Calculated properties

Within PBEsol+DMFT, Cl$_6$CrCs$_2$In (Fm$\bar{3}$m, #225) (remark: not the ground state) is found to have a largest lasting moment of a d shell in the paramagnet of 3.151 μB and a largest instantaneous moment of a d shell of 3.312 μB.

Within PBEsol, LuNi2Al5 (Immm) is found to have a computed band gap of 0.0 eV.

CoMn2VO6 (R3) was studied in SevenNet-0 (machine-learned potential), where its shear modulus (Hill average) equals 31.32 GPa, its Young's modulus (Hill average) equals 86.04 GPa, its Poisson's ratio (Hill average) equals 0.373, its longitudinal speed of sound in a polycrystal equals 5.641 km/s, its transverse speed of sound in a polycrystal equals 2.535 km/s and its elastic Debye temperature equals 385.6 K.

YSiO (R-3m) was studied in PBEsol, where its hole mass (harmonic mean over directions) equals 0.709 m_e, its shear modulus (Hill average) equals 69.41 GPa, its Young's modulus (Hill average) equals 173.0 GPa, its elastic constant C11 equals 212.4 GPa and its elastic constant C12 equals 86.67 GPa.

Within LDA, Cl$_6$InRbZn (P312, #149) (remark: doubtful: it includes the strain energy of another functional's geometry) is found to have a formation energy of -1.5 eV per atom.

Ba$_3$GaIn$_2$Mg$_3$ (P$\bar{6}$2m, #189) (under biaxial strain of +3% in the (11$\bar{2}$0) plane) was studied in r2SCAN+SOC, where its volume equals 34 Å³ per atom.

Co5Al3 (P3m1) was studied in r²SCAN (remark: doubtful), where its elastic constant C44 equals 53.89 GPa, its Poisson's ratio (Hill average) equals 0.344, its longitudinal speed of sound in a polycrystal equals 5.923 km/s, its transverse speed of sound in a polycrystal equals 2.892 km/s and its elastic Debye temperature equals 421.3 K.

Within PBEsol, Co$_2$Mn$_3$Ni$_7$ (Pmmm, #47) (under 4 GPa pressure) is found to have a lattice constant a of 3.443 Å, a lattice constant b of 3.481 Å, a lattice constant c of 10.45 Å, a density of 9.194 g/cm³, a mean distance to the nearest neighbour of 2.442 Å and a shortest distance from Mn to its first shell of neighbours of 2.433 Å.

Within SCAN, ordered Cs$_{0.5}$Rb$_{0.5}$MgSb$_{0.75}$As$_{0.25}$ (I4mm, #107) (using the Cs$_2$K$_2$Mg$_4$Sb$_3$As cell parameters) is found to have an electron effective mass of 0.32 electron masses.

TaSn3SSe7 (P3m1) (+1% biaxial strain in the (0001) plane, other dimensions held) was studied in HSE06+D3(BJ), where its computed band gap equals 0.0 eV.

Al$_2$As$_3$Ga$_4$P$_3$ (Pm, #6) was studied in PET-OMat-S (machine-learned potential), where its volume equals 22 Å³ per atom.

Within r2SCANh, AsSc$_3$Te$_4$Zn (P1, #1) is found to have a computed smallest direct gap of 2.344 eV.